Simulation summary

compound; symmetry; system; functional; result
Mn2Te4Zn; Fd-3m, cubic; +1.6% biaxial (110) strain at constant perpendicular cell length; SevenNet-l3i5 (machine-learned potential); "energy relative to the unstrained cell 5.231 meV/atom; mean in-plane stress, positive in tension 1.815 GPa"
Ca2O6SbV; P21/c, monoclinic; -; CHGNet 0.3.0 (machine-learned potential); bulk modulus 131 GPa
Sc3AlN4; Pmmm; +1.5% biaxial strain in the (100) plane, other dimensions held; HSE03; calculated smallest direct gap 1.200 eV
Ru2FeNi; C2/m; -1.2% biaxial strain in the (001) plane; MACE-MPA-0 (machine-learned potential); volume 12.6 Å³/atom